Calculated properties

Formula	Space group	Method	Cell volume per atom [Å3/atom]
Hf₂MoRu	P4/mmm, tetragonal	PBEsol	17.1